At the transition-state theory on HSE06-D3(BJ)//r2SCAN+rVV10 (no better than guessing on published processes) level, the initial uptake of AsH3 with no inhibitor on Si(100)-(2×1), with one Cl on each dimer atom versus amorphous SiO2 with 4.1 OH per nm² (precursor at 10 Pa) (remark: r2SCAN+rVV10 missed its lab check on sticking probabilities; first steps on ideal surfaces, not a film's selectivity; one patch of a glass that a learned potential made; the limits are for a further step that takes 1 s or no time; the slab has a lower form; this approach missed its lab check on selectivity) shows a lower limit of log10 of the uptake rate on Cl-terminated Si over that on SiO2 (400 °C) of 6.2, a lower limit of log10 of the uptake rate on Cl-terminated Si over that on SiO2 (500 °C) of 5.3, a lower limit of log10 of the uptake rate on Cl-terminated Si over that on SiO2 (600 °C) of 4.7, a upper limit of log10 of the uptake rate on Cl-terminated Si over that on SiO2 (400 °C) of 10.7, a upper limit of log10 of the uptake rate on Cl-terminated Si over that on SiO2 (500 °C) of 9.3 and a upper limit of log10 of the uptake rate on Cl-terminated Si over that on SiO2 (600 °C) of 8.2.